Calculated properties

HfF₄(100), reaction Hf* + 4 F* + 4 iPrOH(g) → Hf vacancy + Hf(OiPr)4(g) + 4 HF(g) at a top Hf atom (originally bonded to 6 F), 1.52 nm² cell
functional: r2SCAN+rVV10
remark: this method missed its lab check on which materials etch
ΔE_rxn per atom removed (overall reaction): 5.42 eV

fluorinated monoclinic HfO₂(1̄11) surface at a F coverage of 18.3 nm⁻², reaction Hf* + 4 F* + 3 NH3(g) → Hf vacancy + HfF(NH2)3(g) + 3 HF(g) at a top Hf atom (originally bonded to 6 F; already out on the surface, 6.3 Å from its lattice site), in a rebuilt form of the surface, 1.31 nm² cell
functional: RPBE//r2SCAN+rVV10
remark: r2SCAN+rVV10 missed its lab check on which materials etch; the surface has many rebuilt forms, and lower ones may exist; the surface is metastable, as it has a lower form
ΔE_rxn per atom removed (overall reaction): 4.57 eV

(011̄2) surface of α-AlF₃ at its hexacoordinate site, reaction Al* + 3 F* + 3 Hacac(g) → Al vacancy + Al(acac)3(g) + 3 HF(g) at a top Al atom (originally bonded to 6 F), 1.92 nm² cell
functional: ωB97M-V//r2SCAN+rVV10
remark: r2SCAN+rVV10 missed its lab check on which materials etch
ΔE_rxn per atom removed (overall reaction): 4.18 eV

bulk CuBr (F-43m), etch reaction CuBr(s) + pyridine(g) → CuBr(py)(g) (py = pyridine)
functional: HSE06-D3(BJ)//r2SCAN+rVV10
remark: only r2SCAN+rVV10 has a lab check's verdict
ΔE_rxn per atom removed (overall reaction): 0.72 eV

F-terminated bixbyite In₂O₃(111) (3.4 F nm⁻²), reaction In* + 3 F* + 2 CH3COOH(g) → In vacancy + InF(CH3COO)2(g) + 2 HF(g) at a top In atom (originally bonded to 3 O and 3 F), 1.78 nm² cell
functional: rev-vdW-DF2//r2SCAN+rVV10
remark: r2SCAN+rVV10 missed its lab check on which materials etch
ΔE_rxn per atom removed (overall reaction): 4.50 eV

bulk FeCl2 (C2/m), etch reaction FeCl2(s) + HI(g) → FeClI(g) + HCl(g)
functional: HSE06-D3(BJ)//r2SCAN+rVV10
remark: only r2SCAN+rVV10 has a lab check's verdict
ΔE_rxn per atom removed (overall reaction): 2.10 eV

(100) ScF₃ at the fivefold site, reaction Sc* + 3 F* + 2 H2O(g) → Sc vacancy + ScF(OH)2(g) + 2 HF(g) at a top Sc atom (originally bonded to 5 F), 1.62 nm² cell
functional: RPBE//r2SCAN+rVV10
remark: r2SCAN+rVV10 missed its lab check on which materials etch; includes a rearrangement of the surface; the vacancy's form may be peculiar to r2SCAN+rVV10
ΔE_rxn per atom removed (overall reaction): 5.92 eV

LaCl₃(101̄0), reaction La* + 3 Cl* + 3 NH3(g) → La vacancy + La(NH2)3(g) + 3 HCl(g) at a top La atom (originally bonded to 8 Cl), 1.96 nm² cell
functional: RPBE//r2SCAN+rVV10
remark: r2SCAN+rVV10 missed its lab check on which materials etch
ΔE_rxn per atom removed (overall reaction): 6.58 eV